Computed values

Calculations on C2 Cs1 O2 (No. 12) (-2.4% uniaxial deformation along [010]) with DFT (PBEsol) yield an energy relative to the unstrained cell of 0.919 meV/atom and a uniaxial stress, positive in tension of -0.656 GPa.
Calculations on Cl6 Cs1 Sn1 Y1 (No. 149) (-0.75% (0001) biaxial strain) with DFT (r2SCAN) yield an energy relative to the unstrained cell of 0.306 meV/atom and a mean in-plane stress, positive in tension of -0.183 GPa.